Simulation summary

We ran r2SCAN on r2SCAN+rVV10 geometries on a C atom (bonded to H, O and 2 C) of intact adsorbed iPrOH on clean GaAs(110) surface (coverage 0.74 per nm²) and found that its Bader charge of C (ground state) is 0.40 e, its Bader charge of C (with the core hole, counting its charge) is -0.62 e and its adsorbate's gain of Bader electrons with the core hole (which overstates the charge transfer) is 0.17.
When a single Ru adatom at an A step (with a square microfacet), with Mn in every third site of its edge, of Ru(0001) is calculated with PBEsol (remark: the same calculation in r2SCAN+rVV10 missed its lab check on metal adatoms; the added element's arrangement is assumed), the adsorption energy at the step's foot, from the free atom (negative if bound) is -7.417 eV.
When a Si dangling bond (backed by two Si and one O) near the interface of HfO2 on Si(001) (0.4 Å into the Si from interface 1, the upper (001) face of Si against HfO2, total charge 0, reaction: Si-H + H′2 → Si-H′ + HH′) is calculated with r2SCAN+rVV10 (remark: one path at one site in one model; the same calculation in HSE06 missed its lab check), the energy of the initial state relative to the neutral passivated site alone and H2 in the gas is 0.10 eV and the energy of the transition state relative to the neutral passivated site alone and H2 in the gas is 2.15 eV.
We ran r2SCAN on a P vacancy near the interface of pseudomorphic In0.5Ga0.5As on InP(001) (5.2 Å into the InP from interface 1, at a site bonded to 4 In, Fermi level at the VBM of In0.5Ga0.5As, against black P) (remark: one site in one model; not checked against measurements) and found that its formation energy (charge +3) is 3.53 eV, its formation energy (charge +2) is 3.22 eV, its formation energy (charge +1) is 2.56 eV, its formation energy (charge 0) is 2.97 eV and its formation energy (charge -1) is 3.24 eV.
When Al(C2H5)3* → Al(C2H5)2* + C2H5* on Al-terminated Al3Ta(110) with 7.2 CH3 nm⁻² preadsorbed (1.4 nm² cell) is calculated with rev-vdW-DF2 (remark: this method missed its lab check on clean surfaces' barriers; the layer has a lower arrangement that the search missed; only an estimate, as no saddle converged; it binds differently on the clean surface; the clean surface's value is doubtful), the energy of the transition state less that on the clean surface, both relative to the gas is 2.38 eV.
When C2H6 on the α-cristobalite SiO2(101) facet with 4.9 F atoms per nm² (coverage 0.61 per nm², intact) is calculated with RPBE-D3//r2SCAN+rVV10 (remark: not checked against measurements), the adsorption energy (negative if bound) is -0.23 eV.
We ran HSE06 on a molybdenum-on-silicon substitution in 4H-SiC (4H polytype, charge +1, spin 1/2, on the quasi-cubic site of Si, about Cs symmetry, nucleus: Si with 4 C at 1.87 to 1.90 Å, 3.08 Å from the atom with the most spin, mean of 2 alike) (remark: the isotropic part lacks core polarization) and found that its isotropic ²⁹Si hyperfine coupling a is -41.7 MHz and its axial ²⁹Si hyperfine coupling b (A∥ = a + 2b) is -2.70 MHz.
We ran r2SCAN on amorphous Si3N4 with one added Mn atom (Fermi level at mid-gap) (remark: not checked against measurements; a learned potential made the glass; no lower charge was tried; the guest binds to a flaw of the glass in some cells) and found that its most stable charge state is 0.00 e.
We ran PBEsol on rescaled r2SCAN geometries on a freestanding 3.08 nm thick membrane with (111) surface orientation, made of Rh (Fm-3m, No. 225) (14 atomic layers, with 8 O atoms/nm² adsorbed in an ordered layer on the top face) (remark: not checked against measurements) and found that its adsorption energy per O atom (against ½ O2, negative if bound, without zero-point energy) is -2.08 eV.
When the reaction Ni(iPr-amd)2* → Ni(iPr-amd)* + iPr-amd* on Al/Ni-terminated NiAl(110) precovered with 7.3 CH3 per nm² (1.64 nm² cell, iPr-amd: N,N'-diisopropylacetamidinate) is calculated with RPBE//rev-vdW-DF2 (remark: the barrier may be too high, as the path starts above the reactants' lowest state; only an estimate, as no saddle converged), the energy of the transition state relative to the gas-phase reactant is 4.65 eV.
When the reaction La(C2H5)* + 2 Cl* → La vacancy + LaCl2(C2H5)(g) at a top La atom (originally bonded to 8 Cl) on (10-10) surface of LaCl3 (1.96 nm² cell) is calculated with HSE06-D3(BJ)//r2SCAN+rVV10 (remark: not checked against measurements), the desorption energy of the etch product is 4.81 eV.
When the reaction acac* → CH3C(O)CHC(CH2)O* + H* on Al/Ru-terminated RuAl(110) (acac: acetylacetonate) is calculated with r2SCAN+rVV10//rev-vdW-DF2 (remark: the same calculation in rev-vdW-DF2 missed its lab check; the slab's lower magnetic state isn't used), the activation barrier from the adsorbed reactant is 0.30 eV.
We ran HSE06 on substitutional C on an O site with added H near the amorphous HfO2/amorphous InGa3Zn2O8 interface (0.1 Å into the amorphous HfO2 from interface 1) (remark: one site in one model; the passivant doesn't stay bonded at the defect) and found that its net spin moment (charge state +3) is 0.00 μB.
We ran TASK on interstitial O near the SiO2/Si(110) interface (3.2 Å into the amorphous SiO2 from interface 1, bonded to 2 Si at charge 0, bonded to 1 H + 1 Si at charge -2) (remark: one site in one model; one charge is only metastable; its rebonding leaves an atom further out short of a bond; the defect moves or rebonds away from this site; not converged with the cell's size; the same calculation in HSE06 missed its lab check) and found that its transition level above valence band of Si (0/-2) is 1.20 eV and its transition level above valence band of Si (-1/-2) is 1.02 eV.
When atomic Si adsorbed on Si-terminated tetragonal MoSi2(112) precovered with 14.5 O per nm² (1.24 nm² cell) is calculated with RPBE//rev-vdW-DF2 (remark: the same calculation in rev-vdW-DF2 missed its lab check on clean surfaces; the surface itself rearranges; the layer rearranges into a higher form than its reference, and a lower one may exist; the layer has a lower arrangement that the search missed; may include a further rebuilding of the surface), the formation energy (against SiH4(g) and H2(g)) is 1.39 eV and the change in adsorption energy from the clean surface (positive if weaker) is 1.37 eV.
We ran ωB97X-D3(BJ) on gaseous MnCp(CO)2(OH2)⁺ (doublet, cation of: aquadicarbonyl(cyclopentadienyl)manganese) and found that its Cp-Mn-O angle is 126 degrees.
We ran HSE06 on r2SCAN geometries on an O atom (bonded to 1 Ga and 3 Zn; 2.96 Å from the defect) at an O vacancy holding one H (charge +1; as H on metal; the missing O was bonded to 2 Ga and 2 Zn; nearest metals Ga at 1.8 Å, Ga at 1.9 Å, Zn at 2.5 Å, Zn at 2.7 Å and Zn at 3.3 Å) in amorphous In-Ga-Zn-O (In:Ga:Zn = 1:1:4) (remark: such values missed their lab check; a learned potential made the glass; includes a lasting rearrangement of the glass) and found that its quadrupole coupling C_Q of ¹⁷O is -3.06 MHz.
When the etch step (*N)2(*NH)Si(OCH3) + HF(g) + H2O(g) → (*N)2SiF(OCH3)···*NH2 + H2O(g) (HF adding across the Si-N back bond (to *NH), with H2O as the proton's relay) on β-Si3N4(0001) with 6.0 NH2 and 6.0 NH per nm² (1.50 nm² cell) is calculated with HSE06-D3(BJ)//r2SCAN+rVV10 (remark: r2SCAN+rVV10 missed its lab check on barriers), the activation barrier (from the adsorbed state) is 1.34 eV and the overall barrier (largest rise from any state to a later one, desorption included) is 1.69 eV.
We ran HSE06 ΔSCF on r2SCAN geometries on a Ga atom (with a share of the trapped electrons; neighbours O at 1.84, 1.91 and 2.28 Å; nearest metal Zn at 2.36 Å; 3.2 Å from the defect) at interstitial H (charge -1; as a hydroxyl; nearest metals Ga at 2.4 Å, Zn at 2.5 Å, Zn at 2.6 Å, Zn at 2.6 Å and Ga at 2.7 Å) in a-GaZnO (Ga:Zn = 2:1) (remark: not checked against measurements; a learned potential made the glass; metals trap two of the electrons; includes a lasting rearrangement of the glass; without the cell's charged background, about 0.2 eV higher per unit of positive charge) and found that its core-level Ga 2p binding-energy shift (relative to its element's mean in the defect-free film) is -0.41 eV.
We ran DD-PBE0 on HSE06 geometries on Au on Hf's site in HfZrO4 (Pc) (polar orthorhombic phase, Hf and Zr in alternate (001) planes, charge 0, spin 1/2, about C1 symmetry, nucleus: Zr with 7 O at 2.02 to 2.26 Å, 2.13 Å from the atom with the most spin) (remark: hardly checked against measurements for such a metal; the isotropic part is numerically unsure by about 3 MHz; the isotropic part lacks core polarization) and found that its isotropic ⁹¹Zr hyperfine coupling a is 6.50 MHz.
We ran rev-vdW-DF2 on an ordered monolayer of the thiol C10H5F17S (R-SH → RS* + H*, R = 1H,1H,2H,2H-perfluorodecyl, H* on a surface anion) on pristine AlN(10-10) (2.16 molecules per nm², 1 per cell) and found that its number of gauche bonds in the tails is 1 per cell, its mean number of bonds to the surface is 2 per molecule, its bond length from the molecule's F to the surface's Al is 2.06 Å and its bond length from the molecule's S to the surface's Al is 2.27 Å.
We ran PW6B95-D3(BJ)//ωB97X-D3(BJ) on the gas-phase oxidative addition IrH(PF3)3 + N2H4 → IrH(NH2)2(PF3)3 (remark: the same calculation in ωB97M-V missed its lab check on transition metals' reaction enthalpies; a species has a lower, rearranged form; strong spin-orbit coupling is left out; a species is a high-lying triplet, not what would really form) and found that its reaction enthalpy at 298 K is 95.4 kJ/mol.
We ran HSE06 ΔSCF on r2SCAN+rVV10 geometries on a C atom (bonded to 3 H and C; C-C 1.52 Å; one of 8 alike) of intact adsorbed Ta(NtBu)(NEt2)3 on pristine α-Al2O3(0001) (coverage 0.73 per nm²) (remark: its lab check passed, but had no case like this; partly dissociated, with a bond stretched by over 18%) and found that its core-level C 1s binding energy (from the vacuum level of the adsorbate-free surface, calibrated to one measured line) is 289.80 eV.
When the gas-phase protolysis RuOF3I + HI → RuOF2I2 + HF is calculated with transition-state theory with Eckart tunneling on PBE0-D3(BJ)//ωB97X-D3(BJ) (remark: the same calculation in ωB97M-V missed its lab check on rates), the log10 of the rate constant in cm³ molecule⁻¹ s⁻¹ (100 °C, high-pressure limit) is -17.7, the log10 of the rate constant in cm³ molecule⁻¹ s⁻¹ (200 °C, high-pressure limit) is -16.9, the log10 of the rate constant in cm³ molecule⁻¹ s⁻¹ (300 °C, high-pressure limit) is -16.3 and the log10 of the rate constant in cm³ molecule⁻¹ s⁻¹ (400 °C, high-pressure limit) is -15.9.